When a neutral Mn-on-Ag antisite (4-fold site) in Ag2MnCl5 [P1] (32-atom cell) is calculated with LDA, the net spin moment of the cell is 22 μB and the largest spin moment on one atom is 4.720 μB.
When Li substituting for Zn (site 1 of 3) in CaZn7O8 [P3m1] (14.3% Li) is calculated with PBEsol (remark: doubtful), the net spin moment of the cell is 0.160 μB and the largest spin moment on one atom is 0.019 μB.
We ran OFR2 on a substitutional Sn impurity at the Ta site (Sn_Ta) in NiTa₂O₆ [P4₂/mnm, no. 136] (site fraction 1/8) and found that its net spin moment of the cell is 7 μB and its largest spin moment on one atom is 1.598 μB.
When a neutral H interstitial in SrSc2TiO6 [Pmn21] (40-atom cell) is calculated with PBEsol, the net spin moment of the cell is 1 μB and the largest spin moment on one atom is 0.481 μB.
We ran vdW-DF2 on a neutral H vacancy defect (Vac_H) (site 2 of 3) in CoC₆N₆H₈O₂ [C2/m, no. 12] (calculated in a cell of 46 atoms) (remark: doubtful: the moment doesn't fit the electron count, so bands are partly filled on this k-mesh) and found that its net spin moment of the cell is 6.061 μB and its largest spin moment on one atom is 2.636 μB.
When a substitutional Bi impurity at the Pb site (Bi_Pb) (site 2 of 2) in AcFePb₂O₆ [R3, no. 146] (site fraction 1/6) is calculated with LAK, the net spin moment of the cell is 14 μB and the largest spin moment on one atom is 4.110 μB.
When a neutral Zn-on-Sc antisite (Zn_Sc) (site 3 of 3) in Sc₆ZnGeN₈ [P-42m, no. 111] (calculated in a cell of 32 atoms) is calculated with PBEsol (remark: doubtful: the k-mesh, or the interpolation on it, may be too coarse), the net spin moment of the cell is 0.333 μB and the largest spin moment on one atom is 0.026 μB.
We ran LDA on a substitutional Cd impurity at the In site (Cd_In) (4-fold site) in MgZnIn₄O₈ [R3m, no. 160] (Cd doping level: 12.5%) and found that its net spin moment of the cell is 1 μB and its largest spin moment on one atom is 0.145 μB.
We ran PBEsol on a substitutional In impurity at the Ru site (In_Ru) in Ba₂LaRuO₆ [R-3, no. 148] (site fraction 1/4) (remark: not the ground state) and found that its net spin moment of the cell is 7 μB and its largest spin moment on one atom is 1.296 μB.
When a substitutional Ga impurity at the Cd site (Ga_Cd) (next to 3 S and 1 Te) in Mg₃Cd₃STe₅ [P3m1, no. 156] (site fraction 1/12) is calculated with PBEsol (remark: doubtful: the moment doesn't fit the electron count, so bands are partly filled on this k-mesh), the net spin moment of the cell is 0.556 μB and the largest spin moment on one atom is 0.117 μB.
When Sb substituting for Pt in Tl2PtCl4Br2 [I4/mmm] (1 in 4) is calculated with r2SCAN+rVV10, the net spin moment of the cell is 0.999 μB and the largest spin moment on one atom is 0.193 μB.
When a substitutional Ga impurity at the Mg site (Ga_Mg) in Mg₆TiO₈ [Fm-3m, no. 225] (site fraction 1/24) is calculated with r2SCAN, the net spin moment of the cell is 1 μB and the largest spin moment on one atom is 0.311 μB.
We ran TASK on a neutral O vacancy defect (Vac_O) in SrMnTeO₆ [P312, no. 149] (calculated in a cell of 27 atoms) and found that its net spin moment of the cell is 9 μB and its largest spin moment on one atom is 3.272 μB.
When a neutral Mg vacancy (site 2 of 2) in Mg3MnO4 [Cmmm] (32-atom cell) is calculated with WC, the net spin moment of the cell is 0.000 μB and the largest spin moment on one atom is 4.299 μB.
We ran r2SCAN on a substitutional As impurity at the Te site (As_Te) (site 1 of 4) in Cd₁₀SSe₅Te₄ [P1, no. 1] (site fraction 1/8) (remark: doubtful: the moment doesn't fit the electron count, so bands are partly filled on this k-mesh) and found that its net spin moment of the cell is 0.556 μB and its largest spin moment on one atom is 0.160 μB.
When a neutral Hf vacancy defect (Vac_Hf) in HfRh₃B [Pm-3m, no. 221] (calculated in a cell of 35 atoms) is calculated with SCAN+rVV10 (remark: doubtful: the moment doesn't fit the electron count, so bands are partly filled on this k-mesh), the net spin moment of the cell is 1.047 μB and the largest spin moment on one atom is 0.065 μB.